Calculated properties

crystal & space group & functional & result \\
\hline
scheelite-type W$_{2}$GdNaO$_{8}$ & I$\bar{4}$ & r²SCAN & m$_{h}$* (ab plane) 2.5 mₑ; effective mass of holes in the c direction 15 mₑ \\
cubic Al$_{12}$PdSc$_{4}$ & Im$\bar{3}$m & r²SCAN & unscreened Drude plasma frequency ħω_p 2.89 eV; lowest plasmon energy 15.59 eV; plasmonic quality factor −ε$_{1}$/ε$_{2}$ at 633 nm 0.09; solar energy absorption of an opaque layer 38 %; luminous transmittance of a 10 nm thick film 18 %; mean ε2 over 800–2500 nm (interband only, no Drude term) 46 \\
monoclinic Rb$_{2}$Bi$_{2}$Se$_{3}$O$_{9}$F$_{2}$ & Cm & r²SCAN shifted to the HSE06 gap & optical absorption edge at 1 μm⁻¹ (direct transitions only) 4.90 eV; calculated excess of the optical onset over the energy gap 0.37 eV; optical absorption edge at 10 μm⁻¹ (direct transitions only) 5.07 eV; α at 589 nm (direct transitions only) 0.00 per μm; theoretical maximum power conversion efficiency of a 0.5 μm thick solar cell from direct absorption 0.0 % \\
tetragonal Pt$_{4}$Ni$_{4}$W & I4/mmm & r²SCAN & incompressibility 248 GPa \\
monoclinic NpLiNa$_{2}$O$_{4}$ & P2/m & r²SCAN+U & neptunium site moment 1.72 Bohr magnetons \\
trigonal C$_{6}$H$_{15}$N$_{3}$OP$_{2}$ & P$\bar{3}$ & r²SCAN with spin–orbit coupling & bandgap (r2SCAN, SOC included) 4.58 eV \\
hexagonal In$_{2}$SrN$_{2}$ & P6$_{3}$/mmc & r²SCAN & incompressibility 99 GPa \\
orthorhombic GaSbS & Cmc2$_{1}$ & r²SCAN+rVV10 & calculated bandgap 0.00 eV \\
monoclinic C$_{10}$H$_{12}$Cu$_{2}$N$_{10}$O$_{2}$ & P2$_{1}$/c & r²SCAN+rVV10 & average partial charge on copper by Bader partitioning 1.16 e; average partial charge on carbon by Bader partitioning 1.15 e; average partial charge on oxygen by Bader partitioning -1.21 e; average partial charge on nitrogen by Bader partitioning -1.35 e; average partial charge on hydrogen by Bader partitioning 0.18 e \\
monoclinic DyTlLiCl$_{5}$ & C2/c & r²SCAN+rVV10 & cell volume per atom 28.2 Å3/atom \\
tetragonal PtFe$_{5}$ & P4/mmm & r²SCAN & total magnetic moment per atom 2.44 μB/atom \\
orthorhombic VAg$_{3}$Se$_{2}$S$_{2}$ & Cmm2 & r²SCAN+rVV10 & electron effective mass along [010] 5.0 mₑ; electron effective mass along the a axis 5.4 mₑ; electron effective mass along the c axis 6.0 mₑ \\
Sr2PtO4 & Cmce & HSE06 & calculated smallest direct gap 1.59 eV; calculated band gap in the presence of spin-orbit coupling 1.55 eV; calculated SOC-corrected minimum direct gap 1.55 eV \\
monoclinic Au$_{4}$Pd$_{3}$Ti$_{2}$ & C2/m & r²SCAN & interband imaginary permittivity ε″ at 0.5 eV 49; interband imaginary permittivity ε″ at 0.75 eV 32; interband imaginary permittivity ε″ at 1 eV 30; interband imaginary permittivity ε″ at 1.25 eV 32; interband imaginary permittivity ε″ at 1.5 eV 29; interband imaginary permittivity ε″ at 2 eV 27 \\
monoclinic RuAgRbCl$_{6}$ & C2 & r²SCAN+rVV10 & enthalpy of formation -1.11 eV per atom \\
orthorhombic GaPt$_{2}$Sr$_{2}$ & Immm & r²SCAN & colour parameter L* 76; redness (a*) -3; b* (CIELAB color) 7; CIELAB chroma C* 8 \\
cubic Sn$_{4}$Rh$_{4}$La$_{3}$ & I$\bar{4}$3m & r²SCAN & Rh–Sn nearest-neighbor distance 2.53 Å; La–Sn nearest-neighbor distance 3.31 Å \\
tetragonal HfRa$_{2}$Se$_{4}$ & I4/mmm & r²SCAN+rVV10 & ab-plane effective electron mass 0.17 mₑ \\
monoclinic Pa$_{2}$MnTl$_{2}$S$_{6}$ & C2/m & HSE06 & calculated smallest direct gap 1.74 eV \\
Mn2Se3 & C2/m & r²SCAN & elastic stiffness constant C$_{11}$ 87.7 GPa; elastic stiffness constant C$_{12}$ 24.0 GPa; elastic stiffness constant C$_{13}$ 23.5 GPa; elastic stiffness constant C$_{22}$ 97.2 GPa; elastic stiffness constant C$_{23}$ 26.4 GPa; elastic stiffness constant C$_{33}$ 68.4 GPa \\
tetragonal ZnRh$_{3}$Mo$_{2}$ & P4/mmm & r²SCAN & elastic stiffness constant C$_{11}$ 466 GPa; elastic stiffness constant C$_{12}$ 113 GPa; elastic stiffness constant C$_{13}$ 187 GPa; elastic stiffness constant C$_{33}$ 345 GPa; elastic stiffness constant C$_{44}$ 154 GPa; elastic stiffness constant C$_{66}$ 83.9 GPa \\
hexagonal BiCuBa & P$\bar{6}$m2 & r²SCAN+rVV10 & reflection dip wavelength λ$_{dip}$ 470 nm; dip reflectivity R$_{dip}$ 35 % \\
tetragonal ZnNi$_{6}$V & P4/mmm & r²SCAN & elastic stiffness constant C$_{11}$ 299 GPa; elastic stiffness constant C$_{12}$ 174 GPa; elastic stiffness constant C$_{13}$ 180 GPa; elastic stiffness constant C$_{33}$ 289 GPa; elastic stiffness constant C$_{44}$ 143 GPa; elastic stiffness constant C$_{66}$ 142 GPa \\
tetragonal Ba$_{4}$SiP$_{4}$ & P4$_{2}$/nmc & r²SCAN+rVV10 & ab-plane effective electron mass 0.51 mₑ; electron effective mass along the c axis 0.65 mₑ \\